DFT results

At the DFT-PBEsol level, Li2SnN2 (P-3m1) (+0.5% uniaxial strain along [0001]) shows a mean transverse strain of -0.068 %.
At the DFT-PBEsol level, Al2AsP (R3m, no. 160) (uniaxial [0001] strain of +3%) shows a mean transverse strain of -0.606 %.
According to DFT-PBE, α-zirconium (P63/mmc, no. 194) (uniaxial [0001] strain of -0.5%) has a mean transverse strain of 0.166 %.
According to DFT-PBEsol, BaO6PbZr2 (P4/mmm, no. 123) (uniaxial [001] strain of +1.6%) has a mean transverse strain of -0.334 %.
At the DFT-PBE level, CdMn2ZnTe4 (R3m) (-0.8% uniaxial strain along [11-20]) shows a mean transverse strain of 0.266 %.
According to DFT-PBEsol, ScAlO3 (R3c) (-3.6% uniaxial strain along [0001]) has a mean transverse strain of 0.657 %.
At the DFT-PBEsol level, CuInO3 (R3m, no. 160) (uniaxial [0001] strain of -0.8%) shows a mean transverse strain of 0.307 %.
At the DFT-PBEsol level, TaZrCN (P3m1) (+2.4% uniaxial strain along [1-100]) shows a mean transverse strain of -0.484 %.
At the DFT-PBE level, CaPbTi2O6 (P4mm) (+1.5% uniaxial strain along [110]) shows a mean transverse strain of -0.841 %.
At the DFT-r2SCAN level, NaS2Yb (R-3m, no. 166) (uniaxial [0001] strain of +1%) shows a mean transverse strain of -0.174 %.
According to DFT-PBEsol, Co8NbTa2Ti (R3m, no. 160) (uniaxial [0001] strain of -1.6%) has a mean transverse strain of 0.411 %.
According to DFT-PBE, GaInN2 (P3m1, no. 156) (uniaxial [11-20] strain of +1%) has a mean transverse strain of -0.267 %.
According to DFT-PBE, γ-potassium nitrate (uniaxial [1-100] strain of +2%) has a mean transverse strain of -0.735 %.
At the DFT-PBEsol level, LaMgTl (P-62m, no. 189) (uniaxial [11-20] strain of +1.6%) shows a mean transverse strain of -0.407 %.
At the DFT (LDA) level, CoNi3Si8 (R-3m, no. 166) (uniaxial [100] strain of -1%) shows a mean transverse strain of 0.328 %.
At the DFT-r2SCAN level, Ba2PbSnO6 (P4/mmm) (-0.5% uniaxial strain along [110]) shows a mean transverse strain of 0.113 %.